First-principles data

With PBEsol, we obtain for tetragonal Cd2Pb3S5 [No. 139] a calculated minimum direct band gap of 0.531 eV. With HSE06+D3(BJ), we obtain for orthorhombic Lu2SeO5 [No. 39] a calculated minimum direct band gap of 4.702 eV. Calculations on Sr4Sn3O10 [I4/mmm] with MN15-L yield a calculated minimum direct band gap of 3.642 eV. Calculations on rhombohedral potassium hexafluorobromate(V) [No. 166] with AM05 yield a calculated minimum direct band gap of 3.588 eV.